Simulation summary

4H-SiC, silicon–chlorine defect pair (Si_C–Cl_C), 4H polytype, charge +2, spin 1/2, on the hexagonal site of C and the quasi-cubic site of C, about Cs symmetry, nucleus: Cl with 4 Si at 2.23 to 2.54 Å, part of the defect, 2.54 Å from the atom with the most spin by HSE06 (remark: the isotropic part lacks core polarization; in a test radical the isotropic part was over 25% off the all-electron value) → ³⁵Cl A-tensor eigenvalue with the smallest absolute value 64.9 MHz, chlorine-35 hyperfine interaction principal value of second-largest magnitude 64.9 MHz, ³⁵Cl principal hyperfine coupling constant of largest magnitude 69.4 MHz
corundum (Al2O3), zirconium–chlorine defect pair (Zr_Al–Cl_O), charge 0, spin 1, about C1 symmetry, nucleus: Cl with 3 Al at 2.11 to 2.26 Å and 1 Zr at 2.35 Å, part of the defect, 2.35 Å from the atom with the most spin by HSE06 (remark: the ground state is unsure; the isotropic part lacks core polarization; in a test radical the isotropic part was over 25% off the all-electron value) → ³⁵Cl A-tensor eigenvalue with the smallest absolute value -2.28 MHz, chlorine-35 hyperfine interaction principal value of second-largest magnitude -5.22 MHz, ³⁵Cl principal hyperfine coupling constant of largest magnitude -8.06 MHz